With TPSSh, we obtain for Ga$_{2}$CaSr$_{2}$P$_{4}$ (P1) (remark: doubtful: it includes the strain energy of another functional's geometry) an enthalpy of mixing ΔH$_{mix}$ from the C2/c end members Sr$_{3}$Ga$_{2}$P$_{4}$ and Ca$_{3}$Ga$_{2}$P$_{4}$ of 0.353 meV atom⁻¹.